First-principles data

Q: What does PBE give for Al7P4As2Sb in P1 (on the lattice of Ga7P4As2Sb)?
A: The calculated band gap is 0.68 eV.

When SnSe2 (P-3m1) is measured, the band gap is 0.97 eV (trigonal).
Task: estimate the GW (G0W0@PBE) result for 1T-SnSe₂.
Answer: calculated band gap 0.74 eV

Task: estimate the PBE result for Ca₂PbSnO₆ (calcium lead tin oxide) in P4/mmm, tetragonal.
Answer: formation energy -1.75 eV atom⁻¹

Q: What does LDA give for Cr₂GaAs (chromium gallium arsenide) in P2₁, monoclinic (under +6.75% shear between [100] and [010])?
A: The calculated band gap is 0.00 eV.

Task: estimate the revTPSS result for Mg2LaSbO6 in R-3 (remark: doubtful: it includes the strain energy of another functional's geometry).
Answer: formation energy -2.46 eV atom⁻¹

Q: What does MACE-MPA-0 (machine-learned potential) give for Pb2BiNbO6 in P4/mmm?
A: The formation energy is -1.59 eV atom⁻¹.

Task: estimate the PBE0 result for BiIr₂NbS₈ (bismuth iridium niobium sulfide) in Pmn2₁, orthorhombic ((001) in-plane biaxial strain of +2%) (remark: doubtful: the step to a band edge, which was taken from another method's bands, may not hold here).
Answer: calculated direct gap Eg,dir 1.381 eV

Task: estimate the LDA result for AuSn₂ intermetallic in Fm-3m, cubic (remark: doubtful).
Answer: avg. Fermi velocity vF 9.584 10⁵ m/s

Task: estimate the PBEsol result for a 2D sheet of ordered MoSe₀.₅S₁.₅ (+0.8% uniaxial strain along the shortest lattice vector).
Answer: in-plane strain perpendicular to the loading direction -0.184 %

Task: estimate the PBE+rVV10L result for GeTi₃O₈ in P-4m2, tetragonal.
Answer: calculated direct gap Eg,dir 2.368 eV

Q: What does r²SCAN give for NiAl₂F₉ (nickel aluminum fluoride) in Cmcm, orthorhombic?
A: The net spin moment is 0.00 μ_B/atom.

Task: estimate the PBEsol result for GaIn₅As₅Sb in P3m1, trigonal.
Answer: a 4.293 angstrom, c-axis lattice parameter 21.28 angstrom, ρ 5.575 g/cc and avg. NN distance rNN 2.610 angstrom

Q: What does PET-OMAD-S (machine-learned potential) give for Pt₆SnSi₂ (platinum tin silicide) in P-62m, hexagonal?
A: The formation energy is -0.50 eV atom⁻¹.

Task: estimate the PBEsol result for SrIn₂Ag intermetallic in P4/mmm, tetragonal.
Answer: Debye temperature from elastic constants 190.6 K

Q: What does revPBE give for ZrNbSi₂ (zirconium niobium silicide) in Pmmm, orthorhombic?
A: The calculated band gap is 0.00 eV.

Q: What does PBE+D3(BJ) give for B2 AuLi (under +3% shear between [001] and [110]) (remark: doubtful)?
A: The avg. Fermi velocity vF is 8.519 10⁵ m/s.

Q: What does HSE06 give for a 2D sheet of ordered AlSe₀.₅S₀.₅ (lattice parameters set to Ga₂SeS values)?
A: The electron affinity (EA) is 3.72 eV.

Task: estimate the PBE result for NbTiSi₂ (niobium titanium silicide) in P-6m2, hexagonal.
Answer: formation energy -0.40 eV atom⁻¹

Q: What does MACE-MPA-0+D3(BJ) (machine-learned potential) give for Al₂TeO₆ in Cmmm, orthorhombic?
A: The wavenumber of the lowest-lying optical phonon at the Brillouin zone centre (negative if imaginary) is 131.1 cm^-1.

Task: estimate the MS2 result for VWCN in Pmm2 (remark: doubtful: it includes the strain energy of another functional's geometry).
Answer: formation energy -0.59 eV atom⁻¹

Task: estimate the r²SCAN result for NiAgCu₂ intermetallic in P4mm, tetragonal (remark: doubtful).
Answer: density of electronic states g(E) within roughly 0.2 eV on either side of the Fermi level 0.493 states/eV per atom

Task: estimate the PBEsol result for HfZrTi₂Si₈ (hafnium zirconium titanium silicide) in C222, orthorhombic.
Answer: volume per atom 15.0 Å³/atom

Task: estimate the r²SCAN result for In₂ScAlN₄ (indium scandium aluminum nitride) in Cm, monoclinic (uniaxially strained by -2% along [100]).
Answer: harmonic average of the effective mass of holes over crystal directions 1.227 mₑ, elastic strain energy 3.247 meV/atom and σ (uniaxial, tension positive) -3.593 GPa

Q: What does r²SCAN give for ordered Sn₀.₁₂₅Si₀.₈₇₅C in P3m1, trigonal ((0001) in-plane biaxial strain of +0.8%)?
A: The a is 3.162 angstrom, the c-axis lattice parameter is 20.61 angstrom, the ρ is 3.827 g/cc, the avg. NN distance rNN is 1.898 angstrom, the shortest bond length from C to its first coordination sphere is 1.848 angstrom and the largest C–ligand distance in the first coordination shell is 2.047 angstrom.